{"formula": "tetragonal AsLiMn", "sg": "P4/nmm, No. 129", "xc": "PBEsol", "remark": "not the ground state", "formation energy [eV atom⁻¹]": -0.30}
{"formula": "SeOCl2", "sg": "P21/m", "case": "at 1.5 GPa", "xc": "HSE06+D3(BJ)", "calculated E_gap [eV]": 3.71}
{"formula": "cubic Ga6O12SSr4", "sg": "I-43m, No. 217", "case": "+1.5% equibiaxial strain in (001)", "xc": "PET-OMat-S (machine-learned potential)", "V/N [Å³/atom]": 19.3}
{"formula": "tetragonal Au7Pt", "sg": "I4/mmm, No. 139", "xc": "HSE06", "V/N [Å³/atom]": 17.2}
{"formula": "orthorhombic Mg3MnO4", "sg": "Pmmm, No. 47", "case": "+1.6% equibiaxial strain in (010)", "xc": "r2SCAN", "largest atomic spin magnetic moment [Bohr magnetons]": 4.279, "orbital moment m_orb of the most strongly magnetic element [Bohr magnetons]": 0.002, "strain energy [meV atom⁻¹]": 4.422, "mean in-plane stress (negative in compression) [GPa]": 4.386}
{"formula": "tetragonal AgBaGeNaS4", "sg": "I-4, No. 82", "xc": "PET-OMat-S (machine-learned potential)", "V/N [Å³/atom]": 25.1}
{"formula": "hexagonal SiSrZn", "sg": "P-6m2, No. 187", "xc": "PBEsol", "V/N [Å³/atom]": 23.2}
{"formula": "orthorhombic BeSb2Si", "sg": "Pmm2, No. 25", "xc": "r2SCANh", "remark": "doubtful: it includes the strain energy of another functional's geometry", "relative energy vs. I-42d ordering [meV atom⁻¹]": 2.802}
{"formula": "monoclinic Ba2F8Ge", "sg": "C2/m, No. 12", "xc": "PBEsol", "V/N [Å³/atom]": 17.2}
{"formula": "C20H16Cl4Cu4As4", "sg": "P-1", "xc": "r2SCAN+D3(BJ)", "density [g/cm3]": 2.602, "average nearest-neighbor distance [Å]": 1.361, "length of lattice vector b [Å]": 9.492, "c-axis lattice parameter [Å]": 9.761, "mean distance d_avg of the 2 nearest atoms from the As site [Å]": 1.852}
{"formula": "Ba3As2S8", "sg": "P-3m1", "case": "+1.5% biaxial strain in the (0001) plane, other dimensions held", "xc": "DD-r2SCANH", "onset of the high-absorption region (α ≥ 10/μm) [eV]": 4.362, "power reflection coefficient at 589 nm [%]": 14.68, "refractive index at a wavelength of 589 nm": 2.242, "imaginary part of the refractive index at 589 nm": 0.000, "refractive index at a wavelength of 193 nm": 2.908, "imaginary part of the refractive index at 193 nm": 1.025}
{"formula": "monoclinic Hg3SeTe2", "sg": "Cm, No. 8", "case": "Imm2 ordering", "xc": "PBEsol0", "remark": "doubtful: it includes the strain energy of another functional's geometry", "relative energy vs. Cc ordering [meV atom⁻¹]": 0.167}
{"formula": "tetragonal Ag9Li", "sg": "P4/m, No. 83", "case": "at the lattice parameters of Ag9Cu", "xc": "r2SCAN", "N(E) within ~0.2 eV of EF [states/eV per atom]": 0.263}
{"formula": "tetragonal Mg4Na3Y", "sg": "P4/mmm, No. 123", "xc": "PBEsol+SOC", "N(E) within ~0.2 eV of EF [states/eV per atom]": 0.689}
{"formula": "rhombohedral CdMgSSe", "sg": "R3m, No. 160", "case": "+1.5% strain applied along the [0001] axis", "xc": "HSE06", "V/N [Å³/atom]": 26.0}
{"formula": "rhombohedral AgIr2LiO6", "sg": "R3, No. 146", "xc": "mBEEF", "formation energy [eV atom⁻¹]": -0.78}
{"formula": "monoclinic CaO5Pb2", "sg": "C2/c, No. 15", "xc": "BLYP", "me* [m_0]": 0.23}
{"formula": "NiTiO3", "sg": "R3", "xc": "vdW-DF2", "remark": "doubtful: it includes the strain energy of another functional's geometry", "formation energy [eV atom⁻¹]": -2.37, "lab value": "NiTiO3 (R-3): formation enthalpy = -1202.4 kJ/mol (298 K)"}
{"formula": "trigonal S5Se3Sn2Ti2", "sg": "P3m1, No. 156", "case": "under an applied pressure of 2 GPa", "xc": "HSE12", "calculated smallest direct gap [eV]": 1.196}
{"formula": "monoclinic Ca2O8Zr3", "sg": "C2/m, No. 12", "xc": "PBEsol", "remark": "doubtful", "harmonic mean of the directional hole effective masses [m_0]": 1.952}
{"formula": "orthorhombic AlB6PSb6", "sg": "Imm2, No. 44", "xc": "HISS", "calculated smallest direct gap [eV]": 1.743}
{"formula": "hexagonal CZnZr2", "sg": "P63/mmc, No. 194", "xc": "r2SCAN", "N(E) within ~0.2 eV of EF [states/eV per atom]": 0.658}
{"formula": "LaBi3Mo4N12", "sg": "C2", "xc": "HSE06", "V/N [Å³/atom]": 16.6}
{"formula": "monoclinic ordered InAs0.25Sb0.75", "sg": "Pc, No. 7", "xc": "PBEsol", "relative energy vs. I-42m ordering [meV atom⁻¹]": 1.866}
{"formula": "Ge4SiC", "sg": "P3m1", "xc": "HSE06", "remark": "doubtful: it includes the strain energy of another functional's geometry", "formation energy [eV atom⁻¹]": 0.46}
{"formula": "stannite Cu2CdGeSe4", "sg": "I-42m", "case": "+2% biaxial strain in the (001) plane, other dimensions held", "xc": "PBEsol", "strain energy [meV atom⁻¹]": 7.007}
{"formula": "rhombohedral Cd5SSeTe3", "sg": "R3m, No. 160", "xc": "MACE-MPA-0 (machine-learned potential)", "GH [GPa]": 12.85, "E_Hill [GPa]": 34.54, "stiffness matrix element C11 [GPa]": 58.15, "stiffness matrix element C12 [GPa]": 27.46, "stiffness matrix element C13 [GPa]": 23.63, "stiffness matrix element C33 [GPa]": 65.24}
{"formula": "Co3Ni3Cu", "sg": "Cm", "xc": "GAM", "magnetic moment [Bohr magnetons per atom]": 1.04}
{"formula": "orthorhombic AgHLa2O3", "sg": "Immm, No. 71", "xc": "SevenNet-l3i5 (machine-learned potential)", "formation energy [eV atom⁻¹]": -1.91}
{"formula": "hexagonal La2NiPdPt8", "sg": "P6/mmm, No. 191", "case": "-2% equibiaxial strain in (10-10)", "xc": "r2SCAN", "c-axis lattice parameter [Å]": 16.96, "density [g/cm3]": 15.57, "average nearest-neighbor distance [Å]": 2.676, "minimum first-shell distance around Pd [Å]": 2.664, "first-shell Pd bond distance (max.) [Å]": 2.686, "lattice strain Δd/d0 of the (10-10) planes [%]": 2.093}
{"formula": "tetragonal AgAl2CuS4", "sg": "I-42m, No. 121", "case": "under an applied pressure of 5 GPa", "xc": "SOGGA", "calculated smallest direct gap [eV]": 1.537}
{"formula": "hexagonal Br3HfRb", "sg": "P63/mmc, No. 194", "xc": "PBEsol", "N(E) within ~0.2 eV of EF [states/eV per atom]": 0.509}